Crystal & Case & Theory & Remark & Result \\
\hline
bare Mo(110) slab & reaction [C4H9S]* + MoO2Br2 → Br* + [C4H9S]MoO2Br* at a full inhibitor layer of butanethiol (bound by BuSH → C4H9S* + ½ H2; 5.9 per nm²), simulation cell cross-section 1.54 nm² & optB88-vdW//r2SCAN+rVV10 & not checked against measurements; other bonds change too & reaction energy from the separated reactants to the adsorbed products -1.78 eV; E(separated products) − E(separated reactants) 2.55 eV \\
dried a-SiO$_{2}$ with strained, exposed Si sites and 1.4 free OH/nm² & reaction [C6H5N]H* + Hf(NMe2)4 → [C6H5N]Hf(NMe2)3* + HNMe2 (Hf(NMe2)4 = tetrakis(dimethylamido)hafnium) at a full inhibitor layer of aniline (bound by aniline → C6H6N* + H*; 1.4 per nm²), simulation cell cross-section 1.45 nm² & rev-vdW-DF2//r2SCAN+rVV10 & not checked against measurements; one patch of a glass that a learned potential made; the slab has a lower form & reaction energy from the separated reactants to the adsorbed products -1.18 eV; E(separated products) − E(separated reactants) -0.49 eV \\
bare TaN(100), cubic phase, distorted & reaction Ru(EtCp)2 → C14H17Ru* + H* (by C-H scission, on the surface's metal atoms; Ru(EtCp)2 = bis(ethylcyclopentadienyl)ruthenium), simulation cell cross-section 1.54 nm² & optB88-vdW//r2SCAN+rVV10 & not checked against measurements; a structure isn't fully relaxed; its electronic state is in doubt; the ideal slab's distortion is peculiar to this cell & energy of the adsorbed products relative to the separated reactants, with surface annealing -2.05 eV \\
bare W(110) slab & reaction MoF6 → MoF5* + F* at a full inhibitor layer of ethanol (bound by EtOH → C2H5O* + ½ H2; 6.7 per nm²), simulation cell cross-section 1.48 nm² & rev-vdW-DF2//r2SCAN+rVV10 & not checked against measurements & reaction energy from the separated reactants to the adsorbed products -2.01 eV \\
F-terminated TiN(111) (a full F monolayer on the sites of the next N layer) & reaction F* + Hf(NMe2)4 → NMe2* + HfF(NMe2)3 (Hf(NMe2)4 = tetrakis(dimethylamido)hafnium), simulation cell cross-section 0.93 nm² & optB88-vdW//r2SCAN+rVV10 & not checked against measurements; the product isn't quite the equation's & E(separated products) − E(separated reactants) 0.50 eV \\
OH-terminated amorphous HfO$_{2}$ (6.7 OH nm⁻²) & reaction [C6H6N]* + GaCl3 → Cl* + [C6H6N]GaCl2 at a full inhibitor layer of aniline (bound by aniline + OH* → C6H6N* + H2O; 4.2 per nm²), less one molecule per cell,, simulation cell cross-section 1.19 nm² & rev-vdW-DF2//r2SCAN+rVV10 & not checked against measurements; one patch of a glass that a learned potential made & E(separated products) − E(separated reactants) 0.02 eV \\
bare Cu(111) slab & reaction Ru(EtCp)2 → C14H17Ru* + H* (by C-H scission; Ru(EtCp)2 = bis(ethylcyclopentadienyl)ruthenium) at a full inhibitor layer of 1,2,4-triazole (bound by triazole → C2H2N3* + ½ H2; 5.4 per nm²), less one molecule per cell,, simulation cell cross-section 1.48 nm² & r2SCAN+rVV10 & not checked against measurements; the inhibitors move aside, over an unknown barrier & reaction energy from the separated reactants to the adsorbed products 0.88 eV \\
hydroxylated rutile SnO$_{2}$(110) surface, terminal OH density 4.7 nm⁻² and bridging OH density 4.7 nm⁻² & reaction O-H* + RuO4 → O-RuO3(OH)*, simulation cell cross-section 1.29 nm² & ωB97M-V//r2SCAN+rVV10 & not checked against measurements; includes a surface proton's move; its electronic state is in doubt; sensitive to the slab's thickness; the product is barely a minimum & reaction energy from the separated reactants to the adsorbed products 0.75 eV \\
OH-terminated amorphous Al$_{2}$O$_{3}$ (7.2 OH nm⁻²) & reaction O-[C8H11O2Si]* + MoO2Cl2 → O-MoO2Cl* + [C8H11O2Si]Cl at a full inhibitor layer of trimethoxy(phenyl)silane (bound by SiPh(OMe)3 + H* → SiC8H11O2* + CH4O; 1.8 per nm²), less one molecule per cell,, simulation cell cross-section 1.11 nm² & r2SCAN+rVV10 & not checked against measurements; one patch of a glass that a learned potential made; the slab has a lower form & reaction energy from the separated reactants to the adsorbed products -0.55 eV \\
native oxide of molybdenum, modeled as amorphous MoO$_{3}$ with 4.1 OH per nm² & reaction O-H* + Hf(NMe2)4 → O-Hf(NMe2)3* + HNMe2 (Hf(NMe2)4 = tetrakis(dimethylamido)hafnium) at a full inhibitor layer of bis(dimethylamino)dimethylsilane (bound by SiMe2(NMe2)2 + H* → SiC4H12N* + C2H7N; 2.0 per nm²), simulation cell cross-section 1.46 nm² & r2SCAN+rVV10 & not checked against measurements; one patch of a glass that a learned potential made & reaction energy from the separated reactants to the adsorbed products -1.90 eV; E(separated products) − E(separated reactants) -0.85 eV \\
OH-terminated amorphous TiO$_{2}$ (4.1 OH nm⁻²) & reaction Ru(acac)2(CO)2 → Ru(acac)2(CO)* + CO (Ru(acac)2(CO)2 = bis(acetylacetonato)dicarbonylruthenium), simulation cell cross-section 1.46 nm² & rev-vdW-DF2//r2SCAN+rVV10 & not checked against measurements; one patch of a glass that a learned potential made & reaction energy from the separated reactants to the adsorbed products -0.08 eV; E(separated products) − E(separated reactants) 0.05 eV; energy required to desorb the gaseous product 0.14 eV \\
amorphous WO3 with 4.1 OH per nm² (a model of tungsten's native oxide) & reaction MoCl5 → MoCl4* + Cl* at a full inhibitor layer of acetic acid (bound by AcOH + OH* → C2H3O2* + H2O; 3.4 per nm²), less one molecule per cell,, 1.46 nm² cell & r2SCAN+rVV10 & not checked against measurements; one patch of a glass that a learned potential made & reaction energy from the separated reactants to the adsorbed products -1.28 eV \\
clean TiSi$_{2}$(001) with the C54 structure & reaction C5H4N* + H2 → pyridine + H* at a full inhibitor layer of pyridine (bound by pyridine → C5H4N* + H*; 3.8 per nm²), simulation cell cross-section 1.57 nm² & RPBE//r2SCAN+rVV10 & r2SCAN+rVV10 missed its lab check on layers' densities and losses; the slab has a lower form & ΔE, separated reactants → separated products, annealed surface -0.06 eV \\
wurtzite-structure (B4) CoO(0001) with 5.7 bridging OH per nm², standing in for the native oxide of cobalt & reaction [C6H6N]* + MoO2Cl2 → Cl* + [C6H6N]MoO2Cl at a full inhibitor layer of aniline (bound by aniline + OH* → C6H6N* + H2O; 3.6 per nm²), less one molecule per cell,, simulation cell cross-section 1.40 nm² & optB88-vdW//r2SCAN+rVV10 & not checked against measurements; other bonds change too; this method nearly closes the oxide's gap & E(separated products) − E(separated reactants) 0.00 eV \\
bare Co(0001) & reaction MoCl5 → MoCl5* (between the inhibitors) at a full inhibitor layer of butanal (bound by butanal → C4H7O* + ½ H2; 6.1 per nm²), less one molecule per cell,, 1.47 nm² cell & rev-vdW-DF2//r2SCAN+rVV10 & not checked against measurements; the inhibitors move aside, over an unknown barrier; the reference layer relaxed to a lower form & reaction energy from the separated reactants to the adsorbed products -0.97 eV \\
bare Ir(111) slab & reaction Ru(EtCp)2 → Ru(EtCp)* + EtCp* (Ru(EtCp)2 = bis(ethylcyclopentadienyl)ruthenium) at a full inhibitor layer of (dimethylamino)trimethylsilane (bound by SiMe3(NMe2) → SiC5H14N* + ½ H2; 1.9 per nm²), simulation cell cross-section 1.59 nm² & r2SCAN+rVV10 & not checked against measurements; the inhibitors move aside, over an unknown barrier & reaction energy from the separated reactants to the adsorbed products 1.46 eV \\